Calculated properties

With SCAN+rVV10, we obtain for Pt at the Cd position (Pt_{Cd}) in stannite CdCu2S4Sn (on 1 of 4 sublattice sites) (remark: doubtful: it includes the strain energy of another functional's geometry) a substitutional energy of 2.01 eV.

Calculations on Sb at the Si position (Sb_{Si}) in B2Rh5Sc2Si [P4/mbm] (on 1 of 4 sublattice sites) with r2SCAN+SOC yield a substitutional energy of 1.06 eV.

Calculations on Sr at the K position (Sr_{K}) (site 2 of 2) in K2LaO4Y [P2/m] (on 1 of 8 sublattice sites) with PBEsol yield a substitutional energy of -0.16 eV.

Calculations on S substituting for O (3-fold site) in LuBiO4 [C2/c] (1 in 16) with LAK (remark: doubtful: it includes the strain energy of another functional's geometry) yield a substitutional energy of 3.30 eV.

Calculations on Zn at the Ag position (Zn_{Ag}) (next to 5 Ag and 7 Pt) in Ag5Pt7 [P2/m] (on 1 of 10 sublattice sites) with PBEsol yield a substitutional energy of -0.99 eV.

Calculations on Si at the Al position (Si_{Al}) in beta1-AlCu3 (on 1 of 8 sublattice sites) with PET-OMAD-S (machine-learned potential) yield a substitutional energy of 0.29 eV.

Calculations on vanadium at the Ge position in orthorhombic GeN2Zn (on 1 of 8 sublattice sites) with PBEsol yield a substitutional energy of -0.61 eV.

With PBEsol, we obtain for Ta at the Nb position (Ta_{Nb}) (site 1 of 3) in C2N4Nb5W [Imm2] (on 1 of 10 sublattice sites) a substitutional energy of -0.03 eV.

Calculations on As at the Ge position (As_{Ge}) in GeHf [Fm-3m] (on 1 of 16 sublattice sites) with PBEsol yield a substitutional energy of -0.82 eV.

With PBEsol, we obtain for Ag at the Ir position (Ag_{Ir}) in Ca4IrO6 [R-3c] (on 1 of 4 sublattice sites) (remark: doubtful: the cell isn't fully relaxed) a substitutional energy of 2.93 eV.

Calculations on N substituting for B in Cr2NiB2 [P4/mbm] (1 in 16) with HSE06 (remark: doubtful: it includes the strain energy of another functional's geometry) yield a substitutional energy of 2.43 eV.

With PET-OMat-S (machine-learned potential), we obtain for Al substituting for Si (4-fold site) in Sr2Zn4GeSi3 [P-4m2] (1 in 12) a substitutional energy of -0.21 eV.

With PBEsol, we obtain for Fe at the Ni position (Fe_{Ni}) in BNi2Sc [P3_212] (on 1 of 18 sublattice sites) a substitutional energy of 0.66 eV.

Calculations on In substituting for Mg in MgZnS2 [P-4m2] (1 in 8) with r2SCAN+D3(BJ)-ATM yield a substitutional energy of 3.26 eV.

With optB88-vdW, we obtain for Sb at the Te position (Sb_{Te}) (next to 2 Ga and 1 In) in Ga2In4Se3Te3 [Cm] (on 1 of 9 sublattice sites) (remark: doubtful: it includes the strain energy of another functional's geometry) a substitutional energy of 1.31 eV.

With MS0, we obtain for Li at the Na position (Li_{Na}) in GaNaO2 [I-42d] (on 1 of 8 sublattice sites) (remark: doubtful: it includes the strain energy of another functional's geometry) a substitutional energy of -0.21 eV.

With LDA, we obtain for Pb at the Si position (Pb_{Si}) in Cu2HfSi2 [I4/mmm] (on 1 of 10 sublattice sites) (remark: doubtful: it includes the strain energy of another functional's geometry) a substitutional energy of 2.77 eV.

Calculations on Sr at the Ca position (Sr_{Ca}) (site 3 of 3) in Ca3Gd4O9 [R3] (on 1 of 6 sublattice sites) with PBEsol yield a substitutional energy of 0.21 eV.

With r2SCAN, we obtain for Ag at the Ti position (Ag_{Ti}) in MoSbTi2 [P4/mmm] (on 1 of 16 sublattice sites) a substitutional energy of 2.07 eV.

With PET-OMat-S (machine-learned potential), we obtain for Mn at the Sb position (Mn_{Sb}) in Cu3SbSe4 [I-42m] (on 1 of 4 sublattice sites) a substitutional energy of -0.42 eV.

With PET-MAD-S 1.6 (machine-learned potential), we obtain for Sr substituting for Ti (11-fold site) in Ti [P6/mmm] (1 in 36) a substitutional energy of 3.19 eV.

With r2SCAN, we obtain for Sn at the Bi position (Sn_{Bi}) in As2BiSc4 [P2_1/m] (on 1 of 4 sublattice sites) a substitutional energy of 0.24 eV.

With r2SCAN+D3(BJ)-ATM, we obtain for Bi at the Cu position (Bi_{Cu}) in chalcopyrite CuGaTe2 [I-42d] (on 1 of 8 sublattice sites) (remark: doubtful) a substitutional energy of 3.09 eV.

With r2SCAN-L, we obtain for In at the Si position (In_{Si}) in P4SiSnZn2 [I-4] (on 1 of 5 sublattice sites) (remark: doubtful: it includes the strain energy of another functional's geometry) a substitutional energy of 0.88 eV.